Calculated properties

crystal; space group; method; result; lab value
Cs2Ni3S4; No. 194; r²SCAN+rVV10 shifted to the HSE06 gap; "ordinary refractive index at 589 nm 2.61; RI at 589 nm (along c) 2.44"; -
Mg2TaWO6; No. 146; r²SCAN+U shifted to the HSE06 gap; "ordinary refractive index at 589 nm 2.44; RI at 589 nm (along c) 2.48"; -
AcTeF; No. 187; r²SCAN shifted to the HSE06 gap + spin-orbit coupling; "ordinary refractive index at 589 nm 2.56; RI at 589 nm (along c) 2.75"; -
C4H4Br4O4Pb3; No. 60; r²SCAN+rVV10 shifted to the HSE06 gap; "refractive index at 589 nm for light polarized along a 2.19; real part of the refractive index for E ∥ b at 589 nm 2.19; RI at 589 nm (along c) 2.21"; -
BiAlO4; Cmmm; r²SCAN shifted to the HSE06 gap; "refractive index at 589 nm for light polarized along a 2.67; real part of the refractive index for E ∥ b at 589 nm 2.34; RI at 589 nm (along c) 2.26"; -
TeO2; Ima2; r²SCAN shifted to the HSE06 gap; "refractive index at 589 nm for light polarized along a 2.30; real part of the refractive index for E ∥ b at 589 nm 2.21; RI at 589 nm (along c) 2.02"; "TeO2 (P41212): refractive index 2.41 (along c); TeO2 (phase not stated): refractive index 2.18 (single crystal, in the basal plane, long-wavelength limit)"
RbBiMnF6; P312; r²SCAN+U shifted to the HSE06 gap; "ordinary refractive index at 589 nm 1.55; RI at 589 nm (along c) 1.50"; -
Fe6OF11; No. 1; r²SCAN+U shifted to the HSE06 gap; "index of refraction at 38° to the a-axis for a wavelength of 589 nm 1.62; refractive index at 589 nm at 35° to the c axis 1.64; refractive index at 589 nm in a direction 38° from the b axis 1.78"; -
CaZnTi2O6; C2/c; r²SCAN shifted to the HSE06 gap; "refractive index at 589 nm at 24° to the c axis 1.93; index of refraction at 49° to the a-axis for a wavelength of 589 nm 1.97; real part of the refractive index for E ∥ b at 589 nm 1.98"; -
hexagonal TbInO3; No. 185; r²SCAN shifted to the HSE06 gap; "ordinary refractive index at 589 nm 1.99; RI at 589 nm (along c) 2.01"; -
Rb2LiNp3O12; No. 166; r²SCAN shifted to the HSE06 gap; "ordinary refractive index at 589 nm 2.26; RI at 589 nm (along c) 2.03"; -
CsRu(NH3)6(ClO4)2Cl2; R-3; r²SCAN+rVV10 shifted to the HSE06 gap; "ordinary refractive index at 589 nm 1.62; RI at 589 nm (along c) 1.61"; -
CsMn2PuBr8; No. 148; r²SCAN+U+rVV10 shifted to the HSE06 gap; "ordinary refractive index at 589 nm 1.80; RI at 589 nm (along c) 1.82"; -
MgSb2Te4; No. 166; r²SCAN shifted to the HSE06 gap + spin-orbit coupling; "ordinary refractive index at 589 nm 5.22; RI at 589 nm (along c) 5.61"; -
RbMnNpBr6; P-31c; r²SCAN+U+rVV10 shifted to the HSE06 gap; "ordinary refractive index at 589 nm 1.77; RI at 589 nm (along c) 1.73"; -
AcIn(PO4)2; No. 147; r²SCAN shifted to the HSE06 gap; "ordinary refractive index at 589 nm 1.72; RI at 589 nm (along c) 1.75"; -
VHSe2; No. 160; r²SCAN+rVV10 shifted to the HSE06 gap; "ordinary refractive index at 589 nm 4.71; RI at 589 nm (along c) 3.69"; -
CsH3PO3F; No. 14; r²SCAN+rVV10 shifted to the HSE06 gap; "index of refraction at 30° to the a-axis for a wavelength of 589 nm 1.54; real part of the refractive index for E ∥ b at 589 nm 1.54; refractive index at 589 nm at 31° to the c axis 1.58"; -
Na2P3; Fmmm; r²SCAN shifted to the HSE06 gap; "refractive index at 589 nm for light polarized along a 3.08; real part of the refractive index for E ∥ b at 589 nm 2.46; RI at 589 nm (along c) 3.81"; -
NaLiCdTe2; No. 156; r²SCAN+rVV10 shifted to the HSE06 gap; "ordinary refractive index at 589 nm 2.73; RI at 589 nm (along c) 2.78"; -
KY3Ag2Se6; C2/m; r²SCAN+rVV10 shifted to the HSE06 gap; "index of refraction at 27° to the a-axis for a wavelength of 589 nm 2.67; refractive index at 589 nm at 42° to the c axis 2.78; real part of the refractive index for E ∥ b at 589 nm 2.81"; -
RbFeZrSe3; P21/m; r²SCAN+rVV10 shifted to the HSE06 gap; "refractive index at 589 nm at 28° to the c axis 2.54; index of refraction at 52° to the a-axis for a wavelength of 589 nm 3.19; real part of the refractive index for E ∥ b at 589 nm 3.53"; -
C12H20O4; P21; r²SCAN+rVV10 shifted to the HSE06 gap; "real part of the refractive index for E ∥ b at 589 nm 1.60; index of refraction at 15° to the a-axis for a wavelength of 589 nm 1.62; refractive index at 589 nm at 37° to the c axis 1.64"; -
C14H13Cl2NO3; No. 2; r²SCAN+rVV10 shifted to the HSE06 gap; "index of refraction at 56° to the a-axis for a wavelength of 589 nm 1.64; index of refraction at 46° to the a-axis for a wavelength of 589 nm 1.77; refractive index at 589 nm in a direction 17° from the b axis 2.03"; -